DFT results

Calculations on n-type carriers in SrBiF7 (P2_1/m) with r2SCAN with spin–orbit coupling yield a Seebeck coefficient at 600 K (doping 1e+18 per cm³) of -577 μV/K, a Seebeck coefficient at 600 K (doping 1e+19 per cm³) of -380 μV/K, a Seebeck coefficient at 600 K (doping 1e+20 per cm³) of -192 μV/K and a Seebeck coefficient at 600 K (doping 1e+21 per cm³) of -56 μV/K.

With HSE06 with spin–orbit coupling, we obtain for n-type carriers in Rb2MgH4 (Pnma) a Seebeck coefficient at 600 K (doping 1e+18 per cm³) of -642 μV/K, a Seebeck coefficient at 600 K (doping 1e+19 per cm³) of -444 μV/K, a Seebeck coefficient at 600 K (doping 1e+20 per cm³) of -248 μV/K and a Seebeck coefficient at 600 K (doping 1e+21 per cm³) of -71 μV/K.

With HSE06 with spin–orbit coupling, we obtain for holes in HfGeSe (P4/nmm) a Seebeck coefficient at 600 K (doping 1e+18 per cm³) of 19 μV/K, a Seebeck coefficient at 600 K (doping 1e+19 per cm³) of 21 μV/K, a Seebeck coefficient at 600 K (doping 1e+20 per cm³) of 41 μV/K and a Seebeck coefficient at 600 K (doping 1e+21 per cm³) of 62 μV/K.

Calculations on n-type carriers in Sr2As6O11 (P1) with HSE06 with spin–orbit coupling yield a Seebeck coefficient at 600 K (doping 1e+18 per cm³) of -700 μV/K, a Seebeck coefficient at 600 K (doping 1e+19 per cm³) of -502 μV/K, a Seebeck coefficient at 600 K (doping 1e+20 per cm³) of -304 μV/K and a Seebeck coefficient at 600 K (doping 1e+21 per cm³) of -110 μV/K.

With HSE06 with spin–orbit coupling, we obtain for n-type carriers in TiRhAs (Pnma) a Seebeck coefficient at 600 K (doping 1e+18 per cm³) of 12 μV/K, a Seebeck coefficient at 600 K (doping 1e+19 per cm³) of 9 μV/K, a Seebeck coefficient at 600 K (doping 1e+20 per cm³) of -14 μV/K and a Seebeck coefficient at 600 K (doping 1e+21 per cm³) of -40 μV/K.

With HSE06 with spin–orbit coupling, we obtain for n-type carriers in ScNbS4 (C2/m) a Seebeck coefficient at 600 K (doping 1e+18 per cm³) of -128 μV/K, a Seebeck coefficient at 600 K (doping 1e+19 per cm³) of -316 μV/K, a Seebeck coefficient at 600 K (doping 1e+20 per cm³) of -197 μV/K and a Seebeck coefficient at 600 K (doping 1e+21 per cm³) of -67 μV/K.

Calculations on n-type carriers in BaAl2Te2Se2 (Cccm) with HSE06 with spin–orbit coupling yield a Seebeck coefficient at 600 K (doping 1e+18 per cm³) of -481 μV/K, a Seebeck coefficient at 600 K (doping 1e+19 per cm³) of -287 μV/K, a Seebeck coefficient at 600 K (doping 1e+20 per cm³) of -129 μV/K and a Seebeck coefficient at 600 K (doping 1e+21 per cm³) of -68 μV/K.

Calculations on n-type carriers in Zn2Ge2AsP3 (C2) with r2SCAN with spin–orbit coupling yield a Seebeck coefficient at 600 K (doping 1e+18 per cm³) of -640 μV/K, a Seebeck coefficient at 600 K (doping 1e+19 per cm³) of -443 μV/K, a Seebeck coefficient at 600 K (doping 1e+20 per cm³) of -253 μV/K and a Seebeck coefficient at 600 K (doping 1e+21 per cm³) of -106 μV/K.